| Compound | Theory | Result |
|---|---|---|
| LiOH (001)/LiZnN (100) heterojunction | r²SCAN+rVV10 with HSE06 band edges | valence-band offset (LiOH minus LiZnN) -3.72 eV; conduction-band offset (LiOH minus LiZnN) 0.572 eV |
| Sr2In2O5 (100)/monoclinic Ga2O3 (100) heterojunction | r²SCAN+rVV10 with HSE06 band edges | valence-band offset (Sr2In2O5 minus Ga2O3) 2.65 eV; conduction-band offset (Sr2In2O5 minus Ga2O3) 0.778 eV |